First-principles data

We ran optB88-vdW on a (100)-oriented Zn2SnSiAs4 surface in No. 121 (14.2 Å film) (remark: doubtful: it includes the strain energy of another functional's geometry) and found that its surface energy is 0.80 J/m².